Computed values

monoclinic HfO2 (space group P21/c), C on O's site next to interstitial Li, charge 0, spin 1/2, on the O site with 4 Hf at a mean 2.20 Å, about C1 symmetry, nucleus: O with 4 Hf at 2.16 to 2.28 Å, 2.64 Å from the atom with the most spin by DD-PBE0 on HSE06 geometries (remark: the sign means little, as η is near 1) => ¹⁷O C_Q 0.42 MHz